Calculated properties

Mg2SeTe [Cm], Cm site ordering
functional: r²SCAN
E_form: -1.24 eV/atom

LuNbO4 (lutetium niobate) [I4_1/amd]
functional: r²SCAN
E_form: -3.35 eV/atom

intermetallic TiRhAgSn [F-43m]
functional: PET-MAD-S 1.6 (machine-learned potential)
E_form: -0.33 eV/atom

NiAlGe (nickel aluminum germanide) [F-43m]
functional: MACE-MPA-0 (machine-learned potential)
E_form: -0.42 eV/atom

intermetallic Y5TiZn6 [Immm]
functional: PET-MAD-S 1.6 (machine-learned potential)
E_form: -0.32 eV/atom

double perovskite strontium copper tungstate
functional: DFT-LDA
remark: doubtful: it includes the strain energy of another functional's geometry
E_form: -2.62 eV/atom

TiNbCo2Si4 (titanium niobium cobalt silicide) [P-4m2]
functional: SCAN+rVV10
remark: doubtful: it includes the strain energy of another functional's geometry
E_form: -0.34 eV/atom

intermetallic Ru2Co3Pd2 [C2/m]
functional: MACE-MPA-0 (machine-learned potential)
E_form: 0.17 eV/atom

intermetallic Au4Al5 [P-1]
functional: HSE
E_form: -0.27 eV/atom

Ag2BiGaSe4 (silver bismuth gallium selenide) [P1], P1 site ordering
functional: WC
remark: doubtful: it includes the strain energy of another functional's geometry
E_form: -0.28 eV/atom

MnCoZrSi2 (manganese cobalt zirconium silicide) [I-4m2]
functional: SOGGA
E_form: -0.77 eV/atom

WPt4S7Se3 [P3m1]
functional: DFT-LDA
remark: doubtful: it includes the strain energy of another functional's geometry
E_form: -0.46 eV/atom